Calculated properties

When an O atom (bonded to 1 In, 2 Ga and 1 Zn; 2.51 Å from the defect) at an O vacancy (charge +2; the missing O was bonded to 2 In, 1 Ga and 1 Zn; nearest metals In at 2.3 Å, Zn at 2.3 Å, In at 2.9 Å, Ga at 2.9 Å and Ga at 3.4 Å) in amorphous In-Ga-Zn oxide (In:Ga:Zn = 2:3:1) is calculated with LAK on r2SCAN geometries (remark: such values missed their lab check; a learned potential made the glass), the ¹⁷O QCC (C_Q) is 2.00 MHz.
We ran r2SCAN ΔSCF on r2SCAN+rVV10 geometries on an O atom (in C7H9MgO3; bonded to 2 O) of the adsorbed product of the step O-Mg(EtCp)* + O3 → O-Mg(EtCpO3)* (earlier: Mg(EtCp)2 binds at O-H and loses EtCp as EtCpH) on SiO₂(101) (α-cristobalite, single SiOH: 4.9 nm⁻²) (coverage 0.61 per nm²) (remark: its lab check passed, but had no case like this; the product may have lower forms; less sure, as electrons probably drifted into a level that the hole pulls down) and found that its BE(O 1s) relative to E_vac of the surface prior to adsorption (single-line experimental calibration) is 538.90 eV, its O 1s BE shift from the substrate signal is 0.93 eV and its final-state relaxation term in BE(O 1s) − BE(substrate O 1s) is -0.76 eV.
We ran transition-state theory with Eckart tunneling on CCSD(T)//ωB97X-D3(BJ) on the gas-phase reaction SiHCl₂NH₂ + NH₃ → SiCl₂(NH₂)₂ + H₂ (remark: the same calculation in ωB97M-V missed its lab check on rates) and found that its log₁₀[k∞(100 °C)/(cm³ molec⁻¹ s⁻¹)] is -33.3, its log₁₀[k∞(200 °C)/(cm³ molec⁻¹ s⁻¹)] is -29.4, its log₁₀[k∞(300 °C)/(cm³ molec⁻¹ s⁻¹)] is -26.8 and its log₁₀[k∞(400 °C)/(cm³ molec⁻¹ s⁻¹)] is -24.9.
When an isolated Pt adatom on fully H-terminated diamond(111), one H per top C atom is calculated with r2SCAN+rVV10 (remark: this method missed its lab check on barriers; it has partly or wholly broken a bond of the surface), the Ed (hopping, easiest direction) is 1.733 eV.
When Mg incorporated on the Zr sublattice next to an O vacancy in monoclinic ZrO₂ (charge -1, spin 1/2, on the O site with 3 Zr at a mean 2.09 Å, about C1 symmetry, nucleus: Zr with 6 O at 2.04 to 2.26 Å, with the most spin) is calculated with r2SCAN on HSE06 geometries (remark: hardly checked against measurements for such a metal; the orbital term is left out, and may be large; the isotropic part lacks core polarization; in a test radical the isotropic part was over 25% off the all-electron value), the anisotropic component (A∥ − A_iso)/2 of the ⁹¹Zr hyperfine tensor is -15.0 MHz.
When the gas-phase reaction TaF5(NCMe) → TaF5 + MeCN (NCMe: acetonitrile) is calculated with a collision-limit estimate on r2SCAN-D4//PBE0-D3(BJ) (remark: not checked against measurements), the upper bound on log10(k∞/s⁻¹) at 200 °C is 7.3, the upper bound on log10(k∞/s⁻¹) at 300 °C is 9.0 and the upper bound on log10(k∞/s⁻¹) at 400 °C is 10.2.
We ran r2SCAN molecular dynamics on the recoil ejection of N from the surface of surface obtained by adding 18.2 N atoms per nm² to bare Cu(111) (kick along the outward normal to the N atom, which has 4 N-Cu bonds to the surface and is outermost, 0.66 nm² cell at 0 K, one trajectory after a recoil of 6.513 eV) and found that its outward normal displacement of N at t = 76.19 fs is 3.52 Å.
We ran r2SCAN+rVV10 on SrTiO₃(001) (tetragonal, SrO-terminated), bare before adsorption of 2.5 HF per nm² (1.21 nm² cell) (remark: from a provisional projection) and found that its mean H-O ICOHP for added hydrogen bonded to 1 O is -9.57 eV and its mean ICOBI per H–O bond, added H with 1 O neighbours is 0.71.
We ran rev-vdW-DF2 on N₂O adsorbed on Ru(0001) precovered with 2,3-dimethylbutadiene at 1.3 molecules per nm² (1.59 nm² cell, dmbd: 2,3-dimethylbutadiene) and found that its Bader charge on the adsorbate (net) is -1.24 e, its change in work function due to adsorption is 0.26 eV and its largest harmonic frequency of the adsorbed species is 846 cm⁻¹.
When OCHCH2CO adsorbed on Ir(100) is calculated with rev-vdW-DF2 (remark: this method missed its lab check), the E_f [H₂O(g)/CH₄(g)/H₂(g) reference] is 2.97 eV.
We ran r2SCAN+rVV10 on the reaction O-H* + InMe3 → O-InMe2* + CH4 (first ligand exchange) on amorphous Al₂O₃ surface bearing 7.2 OH groups per nm² (1.11 nm² cell) (remark: one patch of a glass that a learned potential made) and found that its TS distance between the H and C atoms that become bonded is 1.44 Å, its TS distance between the In and O atoms that become bonded is 3.37 Å, its transition-state interatomic distance of the O–H bond broken in the reaction is 1.25 Å, its transition-state interatomic distance of the In–C bond broken in the reaction is 2.38 Å and its lower-bound estimate of the transition structure's imaginary frequency is 1146 cm⁻¹.
When an extra Hf atom in amorphous TaC (relaxed from the largest voids, mean over sites) is calculated with RPBE on r2SCAN geometries (remark: not checked against measurements; a learned potential made the glass; the glass settled further at some sites), the solution energy with bulk hafnium as the reference state is -1.73 eV.
When the oxidation of the Si-C bond in Si(OH)F₂-CH₃ (a low-k organosilicate cluster model) by HO₂⁻ in aqueous solution (3 further explicit waters, etchant at 1 mol/L, multistep oxidation) is calculated with r2SCAN-D4/SMD//B3LYP-D4 (remark: this method missed its lab check), the effective activation Gibbs energy at 25 °C (maximum rise above the lowest preceding minimum, reactants included) is 56.0 kJ mol⁻¹ and the common logarithm of the transition-state theory (TST) rate per bond per second in 1 molar etchant at 25 °C is 3.0.
We ran r2SCAN+rVV10 on the reaction H* + H* → H2(g) (recombinative desorption) at two top atoms that face each other across a trough (Ge-H and Ge-H) on hydrogen-passivated silicon (110) surface (1.25 nm² cell) (remark: this method missed its lab check on barriers) and found that its energy barrier is 1.84 eV and its reverse reaction barrier relative to the adsorbed product state is 0.12 eV.
When Al on Zr's site next to W on Hf's site in HfZrO4 [Pc] (polar orthorhombic phase, Hf and Zr in alternate (001) planes, charge -1, spin 1, about C1 symmetry, nucleus: Zr with 7 O at 2.04 to 2.28 Å, 3.46 Å from the atom with the most spin) is calculated with HSE06 (remark: hardly checked against measurements for such a metal; the isotropic part lacks core polarization), the anisotropic component (A∥ − A_iso)/2 of the ⁹¹Zr hyperfine tensor is -0.36 MHz.
We ran LAK on r2SCAN geometries on an O atom (bonded to 3 Ga; 2.92 Å from the defect) at interstitial H (charge -1; as H on metal; nearest metals Ga at 1.5 Å, Zn at 2.1 Å, Ga at 2.5 Å, Ga at 2.8 Å and Ga at 2.9 Å) in amorphous gallium zinc oxide with an atomic Ga:Zn ratio of 5:1 (remark: such values missed their lab check; a learned potential made the glass; usually not the lowest form at this charge) and found that its ¹⁷O QCC (C_Q) is 4.75 MHz.
When the reaction RuCl4* → RuCl3* + Cl* on Ru/Si-terminated CsCl-type RuSi(110) precovered with 12.3 H per nm² (0.97 nm² cell) is calculated with optB88-vdW//rev-vdW-DF2 (remark: the same calculation in rev-vdW-DF2 missed its lab check on clean surfaces' barriers; the surface itself rearranges; the layer rearranges into a higher form than its reference, and a lower one may exist; the saddle has no imaginary mode on a rigid slab), the reaction barrier measured from the adsorbed reactant is 0.51 eV.
When O on N's site with added H near the interface of Al2O3 on GaN(0001) (4.1 Å into the GaN from interface 1, the Ga face, (0001), of GaN against Al2O3) is calculated with HISS (remark: one site in one model; shallow levels aren't counted; the passivant doesn't stay bonded at the defect; its depth differs with its charge), the equilibrium charge state with EF = E_VBM of GaN is 2 e and the equilibrium charge state with EF at the conduction band edge of GaN is 0.00 e.
When adsorbed TiI₄ on the silicon-terminated (111) surface of C54-phase TiSi₂ already bearing 5.9 iodine adatoms per square nanometer (1.36 nm² cell) is calculated with rev-vdW-DF2 (remark: the layer has a lower arrangement that the search missed), the Bader charge on the adsorbate (net) is -0.02 e, the change in work function due to adsorption is 0.01 eV and the largest harmonic frequency of the adsorbed species is 321 cm⁻¹.
We ran LAK on r2SCAN geometries on an In atom (bonded to 5 O at 2.06 to 2.32 Å) (the lower in coupling of 2 such) in amorphous mixed oxide of indium, gallium and zinc in the atomic proportions 3:2:1 (defect-free, quenched sample 7) (remark: such values missed their lab check, which had only other elements; a learned potential made the glass) and found that its C_Q (e²qQ/h) of ¹¹⁵In is -342 MHz.
When one impact of a neutral 50 eV Ar atom on initially bare Si(100), with buckled dimers (p(2×2)), after adding 13.5 F per nm² (incident along the normal, aimed at a point 0.1 Å from the middle of the widest gap between the top atoms, on a line that passes 1.44 Å from F 0.5 Å below the top and 0.89 Å from Si 3.5 Å below the top, slab at 0 K, depths below the host's highest atom, negative above it) is calculated with r2SCAN molecular dynamics (remark: one trajectory, not a mean), the PE gain (t = 0.8 fs) is -0.02 eV, the PE gain (t = 5 fs) is 0.00 eV, the PE gain (t = 9.2 fs) is 0.24 eV, the PE gain (t = 13.4 fs) is 1.31 eV, the PE gain (t = 17.7 fs) is 4.30 eV and the PE gain (t = 22.2 fs) is 5.30 eV.
When O at an interstitial site next to an Al vacancy in Al₃Zr [I4/mmm] (vacancy on the 4e Al site, D023 structure) is calculated with RPBE (remark: not checked against measurements), the relative formation energy of O (most stable site = 0) under extreme Al-rich conditions, at which a native defect forms at no energy cost is 2.25 eV, the relative formation energy of O (most stable site = 0) under extreme Zr-rich conditions, at which a native defect forms at no energy cost is 0.67 eV and the relative formation energy of O (most stable site = 0) at chemical potentials midway between the two limits is 1.08 eV.
We ran PBEsol on antisite disorder in TiSi [Pnma] (long-range order parameter 0.75, where 1 is ordered and 0 random, begun with parallel moments) (remark: the lattice partly rebuilt itself on relaxing; a cell changed shape, which a film might not allow; relaxed without spin) and found that its density is 4.22 g/cc and its volume change relative to the perfect crystal with the same number of lattice sites (uncertainty at least 0.5 percentage points) is 3.0 %.
When a C atom (in C6H14N; bonded to 3 H and C; one of 4 alike) of the adsorbed product of the step SiH3(NiPr2) → SiH3* + NiPr2* on bare (110)-oriented surface of rutile-structured TiO₂ (coverage 0.87 per nm²) is calculated with r2SCAN on r2SCAN+rVV10 geometries (remark: the product may have lower forms), the initial-state Bader charge of C (no core hole) is 0.02 e, the Bader charge on C in the core-hole state, including the charge of the hole is -1.09 e, the Bader electrons gained by the adsorbate upon core-hole creation (overestimates the charge transfer) is 0.21 and the peak-to-peak variation of the initial-state carbon 1s shift among like atoms is 0.35 eV.
We ran ωB97M-V/SMD//B3LYP-D4 on the cleavage of the Si–H bond in Si(SiH₃)₃-H (Si cluster model) by aqueous OH⁻ (2 further explicit waters, etchant at 1 mol/L, associative path) (remark: this method missed its lab check) and found that its electronic energy of the pre-reaction complex with respect to the separated reactants is -19.8 kJ mol⁻¹, its ΔE‡_el (separated reactants → TS1, Si-O bond formation) is -20.5 kJ mol⁻¹, its electronic energy of the first intermediate (adduct) relative to the separated reactants is -35.1 kJ mol⁻¹, its Eel(TS2, Si–H cleavage) − Eel(separated reactants) is 13.4 kJ mol⁻¹, its electronic energy change from the isolated reactants to the second intermediate (bond cleaved, center bearing a new group) is 10.9 kJ mol⁻¹ and its electronic energy ΔE of the third TS (transfer of H) measured from the isolated reactants is 15.4 kJ mol⁻¹.
When O at a vacancy of Ru near Ru on Al's site in Ru₂Al₃ [I4/mmm] (replacing one 2a Al atom) is calculated with PBEsol + defect scattering theory (remark: not checked against measurements), the average residual resistivity per at.% over crystal directions, dilute limit is 90.5 μΩ cm per at.%.
When titanium solute at the Σ9 (114)[11̄0] coincidence-site-lattice symmetric tilt boundary in bcc tungsten (substituting for W 2.0 Å from the boundary plane, one solute atom per 0.85 nm²) is calculated with r2SCAN (remark: this method missed its lab check), the ΔE_seg (bulk W substitutional reference, negative = exothermic segregation) is 0.29 eV.
When Au on Ga's site in beta-Ga2O3 [C2/m] (charge -1, spin 1/2, on the Ga site with 6 O at a mean 2.00 Å, about C1 symmetry, nucleus: Ga with 6 O at 1.94 to 2.10 Å, 3.16 Å from the atom with the most spin) is calculated with r2SCAN on HSE06 geometries, the ⁶⁹Ga quadrupolar coupling constant CQ is 13.5 MHz and the Voronoi spin population of the atom is -0.001 electrons.
When Sn incorporated on the Mg sublattice in MgO [Fm3̄m] (charge +2) is calculated with HSE06 (partly with r2SCAN force constants) + T-matrix (remark: not checked against measurements; the defect's scattering is probably a little low; a charged defect's resonance can depend on the cell's size), the lowest resonance frequency of phonon scattering from scattering phase shifts, sharp and broad resonances alike is 5.2 THz.
When a C atom (in C12H29N3Ta; bonded to 3 H and C; one of 7 alike) of the adsorbed product of the step O-H* + Ta(NtBu)(NEt2)3 → O-Ta(NtBu)(NEt2)2* + HNEt2 on hydroxylated hexagonal La2O3(0001), with 10.0 OH per nm² (coverage 0.83 per nm²) is calculated with r2SCAN ΔSCF on r2SCAN+rVV10 geometries (remark: not checked against measurements; one of several forms of this termination; the surface is metastable, as it has a lower form; the product may have lower forms; a little less sure, as it converged slowly), the core-level C 1s binding-energy shift (relative to C bonded to 3 H and C in gaseous Ta(NtBu)(NEt2)3, C-C 1.53 Å) is -1.38 eV and the final-state (screening) part of the C 1s shift (relative to C bonded to 3 H and C in gaseous Ta(NtBu)(NEt2)3, C-C 1.53 Å) is -0.93 eV.
When Ar at the Σ19 (116)[1-10] symmetric tilt grain boundary in bcc Mo (substituting on the most open Mo site, one solute atom per 0.61 nm²) is calculated with r2SCAN (remark: this method missed its lab check), the ΔE_seg (bulk Mo substitutional reference, negative = exothermic segregation) is -2.91 eV.
When an ordered monolayer of the alcohol C4H10O (R-OH → RO* + H*, R = butyl, H* on a surface anion) on pristine (101̄0) surface of wurtzite ZnO (3.98 molecules per nm², 2 per cell) is calculated with optB88-vdW on rev-vdW-DF2 geometries (remark: this kind of calculation missed its lab check; such changes were mostly too negative; protons moved, so the layer isn't quite the equation's product), the coating-induced vacuum level shift without band bending is -0.98 eV.